Computed values

| crystal | symmetry | system | functional | substitution energy [eV] |
|---|---|---|---|---|
| WMoS₂Se₂ | P6̄m2, No. 187 | substitutional Bi on the Mo site (Bi_Mo), sublattice concentration 1/4 | MACE-MPA-0+D3(BJ) (machine-learned potential) | 5.3 |